DFT results

1. RuRh, (10-11)-oriented slab, ~9 Å thick ({20-21} of the parent hexagonal lattice), outermost Rh replaced by Ni: PBEsol DOS within ~0.2 eV of EF 1.304 states/eV per atom
2. PdCuZnAl, (110) film, about 11 Å thick: optB86b-vdW DOS within ~0.2 eV of EF 0.322 states/eV per atom
3. Rh8Sn (I4/mmm), (001) slab, t_film = 5.8 Å: HSEsol (remark: doubtful: the k-mesh, or the interpolation on it, may be too coarse) DOS within ~0.2 eV of EF 0.977 states/eV per atom
4. PtPdSi2 (P21/m), (010) slab, t_film = 7.1 Å: PBEsol DOS within ~0.2 eV of EF 0.364 states/eV per atom
5. TiGa2 (I41/amd), (001) slab, t_film = 6.0 Å: vdW-DF-cx (remark: doubtful) DOS within ~0.2 eV of EF 0.488 states/eV per atom
6. Mg6Pd2Zn (P-3m1), (11-20) slab, t_film = 4.6 Å: r2SCAN (remark: doubtful) DOS within ~0.2 eV of EF 0.487 states/eV per atom
7. FeCo4Ni2 (R3m), (11-20) surface, 6.1 Å film: PBEsol DOS within ~0.2 eV of EF 1.213 states/eV per atom, spin polarization P close to the Fermi level -72.32 %, largest local magnetic moment (spin contribution) 2.942 Bohr magnetons
8. V2ZnN (P63/mmc): r2SCAN DOS within ~0.2 eV of EF 0.658 states/eV per atom
9. Sr2Ag2In (C2/c), (010) slab, t_film = 6.1 Å: LDA (remark: doubtful) DOS within ~0.2 eV of EF 0.518 states/eV per atom
10. MgIr2Zn6, (11-20)-oriented slab, approximately 7 Å in thickness, {10-10}-oriented with respect to the parent hexagonal axes: PBEsol (remark: doubtful) DOS within ~0.2 eV of EF 0.346 states/eV per atom
11. Y3PtPd2In3 (P-62m), (10-10) surface, 13.1 Å film: r2SCAN+SOC (remark: doubtful) DOS within ~0.2 eV of EF 0.650 states/eV per atom
12. ScZr4N4 (I4/m), (001) slab, t_film = 4.5 Å: HSE06 DOS within ~0.2 eV of EF 0.349 states/eV per atom
13. Ti3Ru2Pt (P4/mmm), (101) slab, t_film = 11.7 Å: HISS DOS within ~0.2 eV of EF 0.509 states/eV per atom
14. La2PtSe (P63/mmc), (11-20) slab, t_film = 8.2 Å: PBEsol DOS within ~0.2 eV of EF 0.510 states/eV per atom
15. Ti3Te4, (110)-oriented slab, thickness of about 7 Å, with substitution of the outermost Te by S: PBEsol DOS within ~0.2 eV of EF 0.902 states/eV per atom, spin polarization P close to the Fermi level 9.60 %, largest local magnetic moment (spin contribution) 0.312 Bohr magnetons
16. Ti3MoC3 (Cmcm), (001) slab, t_film = 6.4 Å: LDA DOS within ~0.2 eV of EF 0.405 states/eV per atom
17. Ba3IrO7 (P4/mbm), (100) surface, 11.6 Å film: r2SCAN DOS within ~0.2 eV of EF 0.408 states/eV per atom, spin polarization P close to the Fermi level 97.91 %, largest local magnetic moment (spin contribution) 0.700 Bohr magnetons
18. Ta2Ge (I4/mcm), (101) slab, t_film = 6.0 Å: HSE06 DOS within ~0.2 eV of EF 0.640 states/eV per atom
19. Fe5Rh, (100) film, about 13 Å thick, with Os for the outermost Fe: r2SCAN DOS within ~0.2 eV of EF 0.750 states/eV per atom, spin polarization P close to the Fermi level -25.13 %, largest local magnetic moment (spin contribution) 2.882 Bohr magnetons
20. Co3AuSn2, (10-10)-oriented slab, around 11 Å in thickness, indices relative to the ordered structure's axes, outermost Sn exchanged for In: HSE06 DOS within ~0.2 eV of EF 0.263 states/eV per atom, spin polarization P close to the Fermi level 1.55 %, largest local magnetic moment (spin contribution) 1.968 Bohr magnetons
21. NbRhAu (I4mm): LDA DOS within ~0.2 eV of EF 0.657 states/eV per atom, Fermi velocity averaged over the Fermi surface 3.432 10⁵ m/s
22. Cr2Mn (P-3m1), (11-20) slab, t_film = 9.8 Å: r2SCAN+rVV10 DOS within ~0.2 eV of EF 1.315 states/eV per atom
23. AgSnBi (I4mm): LDA DOS within ~0.2 eV of EF 0.418 states/eV per atom, Fermi velocity averaged over the Fermi surface 8.879 10⁵ m/s
24. Au2AgZn (R-3m), (11-20) surface, 13.1 Å film: HISS DOS within ~0.2 eV of EF 0.220 states/eV per atom
25. WTiSiGe3 (C2), (100) surface, 10.5 Å film: PBEsol DOS within ~0.2 eV of EF 0.554 states/eV per atom
26. Sr3Mg2Al4 (C2/m), (010) slab, t_film = 9.6 Å: optB88-vdW DOS within ~0.2 eV of EF 0.589 states/eV per atom
27. W2Pt3Pd (Pmm2), (110) slab, t_film = 9.0 Å: mBEEF DOS within ~0.2 eV of EF 0.570 states/eV per atom
28. TaNiCu (P-6m2): rMS-RPBEl DOS within ~0.2 eV of EF 0.679 states/eV per atom, Fermi velocity averaged over the Fermi surface 4.530 10⁵ m/s
29. CeIrGe3 (I4mm): PBEsol (remark: doubtful) DOS within ~0.2 eV of EF 1.813 states/eV per atom
30. NbCuTe2 (P21/m), (001) slab, t_film = 13.8 Å: PBEsol DOS within ~0.2 eV of EF 0.281 states/eV per atom
31. Pt3Ag7, (110) film, about 9 Å thick ({111} on the underlying cubic axes): LDA DOS within ~0.2 eV of EF 0.534 states/eV per atom
32. ZrNbMn2 (Fm-3m), (110) slab, t_film = 6.5 Å: r2SCAN DOS within ~0.2 eV of EF 0.862 states/eV per atom, spin polarization P close to the Fermi level -35.54 %, largest local magnetic moment (spin contribution) 3.214 Bohr magnetons